Computed values

We ran r²SCAN on HSE06 geometries on Mg on Si's site next to O on C's site in 4H-SiC (space group P63mc) (4H polytype, charge +1, spin 1/2, on the hexagonal site of C and the quasi-cubic site of Si, about C1 symmetry, nucleus: Si with 4 C at 1.86 to 1.90 Å, 1.86 Å from the atom with the most spin) (remark: the isotropic part lacks core polarization) and found that its isotropic ²⁹Si hyperfine coupling a is 23.7 MHz and its axial ²⁹Si hyperfine coupling b (A∥ = a + 2b) is -0.76 MHz.